Calculated properties

With DFT-HSE06, we obtain for a Si dangling bond (backed by three Si, a centre of the Pb family) with added S near the interface of SiO2 on Si(001), model 3 (distance from interface 1 into the Si: 0.9 Å) (remark: one site in one model; the site was built around H, so may be tight; a lower structure may be missing; the passivant also bonds to other atoms; its rebonding leaves an atom further out short of a bond; not checked against measurements) a passivation reaction energy (negative if exothermic) exchanging atoms with orthorhombic S8 (Fermi level at mid-gap of Si) of -1.13 eV and a passivation energy E_pass (H2S in, H2 out, negative = exothermic) at midgap Fermi level of Si of -0.71 eV.

With HISS, we obtain for V_O + S near the interface of a-HfO2 on a-In2O3 (depth in a-In2O3 = 0.6 Å, relative to interface 1) (remark: one site in one model; a lower state of another sort isn't counted; a lower structure may be missing; the passivant doesn't stay bonded at the defect; includes a wider rearrangement of the stack; not checked against measurements) a reaction energy of passivation against elemental orthorhombic S8 (negative if exothermic), EF at gap center of a-In2O3 of -3.95 eV and a ΔE for passivation by H2S with H2 released, negative if exothermic, EF at mid-gap of a-In2O3 of -3.45 eV.

With DFT-HSE06, we obtain for an O vacancy with added S near the interface of amorphous SiO2 on amorphous InGaZnO4 (3.3 Å into the amorphous InGaZnO4 from interface 1) (remark: one site in one model; includes a wider rearrangement of the stack; a lower structure may be missing; the passivant doesn't stay bonded at the defect; an unsure charge correction; not checked against measurements) a reaction energy of passivation against elemental orthorhombic S8 (negative if exothermic), EF at gap center of a-InGaZnO4 of -4.39 eV and a ΔE for passivation by H2S with H2 released, negative if exothermic, EF at mid-gap of a-InGaZnO4 of -3.97 eV.